Computed values

r2SCAN on HSE06 geometries run on hexagonal GaN, B–Be defect pair (B_Ga–Beᵢ), charge +1, spin 1/2, about Cs symmetry, nucleus: Ga with 4 N at 1.94 to 2.04 Å, 3.29 Å from the atom with the most spin (remark: this charge is never the stable one; the isotropic part lacks core polarization; in a test radical the isotropic part was over 25% off the all-electron value) finished: A_iso(⁶⁹Ga) = 368 MHz, axial hyperfine coupling constant b of ⁶⁹Ga (with A∥ = a + 2b) = 10.9 MHz